DFT results

Task: estimate the Boltzmann transport with scattering in proportion to the density of states (r2SCAN's bands fitted to HSE06's, with spin-orbit coupling) result for InSb (indium antimonide).
Answer: S (p = 10²⁰ cm⁻³, T = 300 K, τ⁻¹ ∝ DOS) 36 uV/K